Calculated properties

Compound & Space group & Case & Functional & Remark & Result \\
\hline
F6HfLi2 & No. 162 & external pressure of 6 GPa & GGA-PBEsol & without LO-TO splitting & ω_max(Γ) 611 1/cm \\
CoNiSi2Ti2 & No. 160 & (0001)-plane biaxial strain: +2% & r2SCAN+rVV10 & - & volume 15 A^3/atom \\
CdLi2Se2SiTe2 & No. 42 & - & r²SCAN & - & shear modulus (VRH average) 14.42 GPa; Hill Young's modulus EH 37.75 GPa; Hill-averaged Poisson ratio 0.309; polycrystalline P-wave velocity 3.468 km/s; shear sound speed (polycrystalline) 1.823 km/s \\
AuCuPd2Sn4 & No. 164 & using the Co2AuCuSn4 cell parameters & PET-OMat-S (machine-learned potential) & - & elastic modulus C44 62.07 GPa; Hill-averaged Poisson ratio 0.434 \\
In4Al2P5As & P3m1 & -0.8% biaxial strain in the (0001) plane & HSE06 & - & volume 24 A^3/atom \\
Ti3IrCo2 & P-3m1 & +1% uniaxial strain along [1-100] & GGA-PBEsol & - & a-axis lattice constant 4.265 Å; c 10.34 Å; crystal density 9.316 g/cm3; mean NN distance 2.539 Å; smallest first-neighbour distance of iridium 2.596 Å; distance from Ir to its farthest first-shell neighbor 3.028 Å \\
C6H10Cl4N4Pt & No. 2 & external pressure of 1 GPa & r2SCAN+D3(BJ) & - & calculated E_gap 2.6 eV \\
MoSSe3W & No. 6 & +1.6% [010] uniaxial strain & GFN1-xTB (tight binding) & doubtful: it relaxed to a cell whose proportions differ from the given one's by over 8% & me* 0.92 m₀ \\